First-principles data

| Formula | Symmetry | Theory | Remark | Electron effective mass [m₀] |
|---|---|---|---|---|
| Cs₃O₂PS₂ | Imm2, orthorhombic | DFT (r2SCAN) | - | 0.45 |
| AlCdNaSSe₃Zn | P1, triclinic | DFT-PBEsol | - | 0.16 |
| AgAl₂AuO₄ | P6̄m2, hexagonal | TASK | - | 0.61 |
| NaAlP2Se3S3 | P1 | r2SCAN+D3(BJ)-ATM | - | 0.45 |
| Ga₇P₆Sb | R3m, rhombohedral | r2SCAN+D4 | doubtful: the gap is so narrow that the bands may be inverted | 0.21 |
| GaMgScSe₂Te₂ | C2, monoclinic | LMBJ | - | 0.67 |
| F₆In₂MnZn | Fm3̄m, cubic | r2SCAN+rVV10 | - | 0.42 |
| Pb₂S₅SeZn₄ | R3m, rhombohedral | r2SCAN+rVV10 | - | 0.73 |